Cr<sub>4</sub>Fe<sub>3</sub>Ni (space group P-4m2); PBEsol; magnetic moment per atom 0.13 μB/atom
NbMn<sub>2</sub>Ga (space group Fm-3m); WC; magnetic moment per atom 0.95 μB/atom
Mo<sub>2</sub>PtNiSi<sub>2</sub> (space group F-43m); r2SCAN; magnetic moment per atom 0.42 μB/atom
Cu<sub>2</sub>NiSnO<sub>4</sub> (space group P2/m), moments alternating up-down-up-down; HSE06; magnetic moment per atom 0.00 μB/atom
WCo5 (space group Amm2), on the lattice of WIr5; PBEsol; magnetic moment per atom 1.19 μB/atom
MnGa<sub>4</sub> (space group Im-3m), [110]–[001] shear strain: +3%; rVV10 (remark: not the ground state); magnetic moment per atom 0.13 μB/atom
MnFe<sub>3</sub>Ga<sub>4</sub> (space group P4/mmm), using the MnFe<sub>3</sub>Al<sub>4</sub> cell parameters; LDA; magnetic moment per atom 0.42 μB/atom
CuFeBi (space group P4/nmm), +1.6% strain along [001], no Poisson relaxation; HSE06; magnetic moment per atom 0.93 μB/atom